Computed values

optB88-vdW predicts that trigonal Sr3TiFe2O9 (P-3m1, trigonal) has a mean density of states in a window of roughly ±0.4 eV centred on EF of 0.263 states/eV per atom, a spin polarization ratio near the Fermi energy of -16.37 % and a largest atomic spin magnetic moment of 2.747 μ_B.
r2SCAN-L predicts that Hf substituting for Zr (next to 12 Cr and 4 Zr) in Zr3Cr8Al (P3m1) (1 in 9) has a mean density of states in a window of roughly ±0.4 eV centred on EF of 1.015 states/eV per atom.
rev-vdW-DF2 predicts that the (110) surface of GaAlSb2 (Pca21) (10.6 Å film) has a calculated band gap of 0.25 eV.
mBEEF gives a neutral C interstitial in Ca3Pt2Ge3 (P21/m) (32-atom cell) a mean density of states in a window of roughly ±0.4 eV centred on EF of 0.449 states/eV per atom.
LDA gives a (001) surface slab of FeCo6Ni2 (thickness ≈ 10 Å, indices referred to the ordered cell, Pt substituted for the outermost Co) a mean density of states in a window of roughly ±0.2 eV centred on EF of 1.302 states/eV per atom, a spin polarization ratio near the Fermi energy of -55.21 % and a largest atomic spin magnetic moment of 2.645 μ_B.
MACE-MPA-0 (machine-learned potential) gives Fe incorporated on the vanadium sublattice (Fe_V) in trigonal Nb4VC2N3 (P3m1, trigonal) (1 out of 4) a substitutional energy of 1.41 eV.
r²SCAN predicts that monoclinic ScHf2Zn9(100) (C2/m, monoclinic) (thickness t = 4.2 Å) has a calculated band gap of 0.00 eV.
r²SCAN predicts that a neutral Ru vacancy defect (Vac_Ru) (site 3 of 3) in orthorhombic Ru7IrSi8 (Fmmm, orthorhombic) (32-atom host supercell) has a mean outward relaxation of the nearest neighbours around the defect of -0.129 Å and a displacement d_max of the most displaced host atom of 0.172 Å.
PBEsol predicts that SrMgP2O7 (C2) has a mean electronic dielectric constant ε∞ of 2.821 and a static refractive index n(0) averaged over directions of 1.679.
vdW-DF2 gives orthorhombic In3AlP2As2 (Fmm2, orthorhombic) an atomic volume of 28.3 A^3/atom.
r²SCAN gives monoclinic Ga8Al2AsPSb8 (Cm, monoclinic) an atomic volume of 27.5 A^3/atom.
vdW-DF-C09 gives LiInSi2O6 clinopyroxene(001) (thickness t = 10.1 Å) a calculated band gap of 1.48 eV.